## RhAl [Pm-3m], Ge migration by the vacancy mechanism, on Rh's site, paired with a vacancy of Rh
DFT (r2SCAN) results
remark: this method missed its lab check; an upper bound
activation energy of diffusion at a fixed vacancy concentration: 3.30 eV

## intermetallic Ru2Al3 [I4/mmm], Co diffusing by the vacancy mechanism, on Ru's site, paired with a vacancy of Ru
PBEsol on r²SCAN geometries results
remark: the same calculation in r2SCAN missed its lab check; an upper bound
activation energy of diffusion at a fixed vacancy concentration: 3.09 eV

## ruthenium monosilicide [Pm-3m], Pt diffusing by the vacancy mechanism, on Ru's site, paired with a vacancy of Ru
optB86b-vdW on r²SCAN geometries results
remark: the same calculation in r2SCAN missed its lab check; may not be converged with the cell's size; an upper bound
activation energy of diffusion at a fixed vacancy concentration: 3.43 eV

## Ta2C [P-3m1], Cr migration by the vacancy mechanism, on Ta's site, paired with a vacancy of Ta
DFT (r2SCAN) results
remark: this method missed its lab check
activation energy of diffusion at a fixed vacancy concentration: 2.96 eV

## zirconium carbide [Fm-3m], Sb diffusing by the vacancy mechanism, on C's site, paired with a vacancy of C
PBEsol on r²SCAN geometries results
remark: the same calculation in r2SCAN missed its lab check
activation energy of diffusion at a fixed vacancy concentration: 3.17 eV